Computed values

At the GGA-PBEsol level, the (11-20) surface of CuPt-ordered In2AsSb (R3m) (6.7 Å film) shows a surface energy of 0.49 J/m2.
At the GGA-PBEsol level, the (11-20) CdPbTe2 surface (R-3m, #166) (4.4 Å thick film) shows a surface energy of 0.21 J/m2.
According to PW91, the (11-20) δ′-NNb surface (10.4 Å thick film) (remark: doubtful: it includes the strain energy of another functional's geometry) has a surface energy of 2.54 J/m2.
At the PET-MAD-S 1.6 (machine-learned potential) level, the (11-20) AgSe2Sn surface (R-3m, #166) (6.1 Å thick film) shows a surface energy of 0.34 J/m2.
According to GGA-PBE, the (0001) hexagonal Si2Ta surface (8.8 Å thick film) has a surface energy of 2.33 J/m2.
According to r2SCAN meta-GGA, the (0 1 0) GeNi2 surface (Pnma, #62) (3.8 Å thick film) (remark: doubtful: it includes the strain energy of another functional's geometry) has a surface energy of 1.72 J/m2.
At the DFT-LDA level, the (11-20) surface of B2NP (R3m) (7.2 Å film) (remark: doubtful: it includes the strain energy of another functional's geometry) shows a surface energy of 0.91 J/m2.
At the SevenNet-0 (machine-learned potential) level, the (1 1 0) AgCd surface (Pm-3m, #221) (9.4 Å thick film) shows a surface energy of 0.55 J/m2.
Experimentally, O2Si (phase not stated) has a mean surface energy of 0.2577 J/m² (powder, filler surface in air, sum of dispersion and polar components, gravimetric wetting measurement). At the GGA-PBE level, the (0 0 1) α-cristobalite O2Si surface (10.6 Å thick film) shows a surface energy of 1.88 J/m2.
At the GGA-PBE level, the (11-20) alpha-GeTe surface (8.4 Å thick film) shows a surface energy of 0.20 J/m2.
At the GGA-PBEsol level, the (1 0 0) Mo5W surface (C2/m, #12) (11.5 Å thick film) shows a surface energy of 3.31 J/m2.
At the PET-OMat-S (machine-learned potential) level, the (11-20) Cd2FN surface (R-3m, #166) (3.5 Å thick film) shows a surface energy of 0.68 J/m2.
According to MEAM (force field), the (110) surface of Ni2MnFe (P4/mmm) (7.4 Å film) has a surface energy of 1.93 J/m2.
Experiment gives Pd (fcc, Fm-3m) a mean surface energy of 2.1 J/m². According to PW91, the (0001) hcp Pd surface (P6_3/mmc, #194) (4.6 Å thick film) has a surface energy of 1.35 J/m2.
According to GGA-PBE, the (11-20) gamma-CMo surface (7.2 Å thick film) (remark: doubtful: it includes the strain energy of another functional's geometry) has a surface energy of 3.51 J/m2.
At the GGA-PBE level, the (10-10) surface of LaNiZn (P-62m) (6.3 Å film) shows a surface energy of 1.12 J/m2.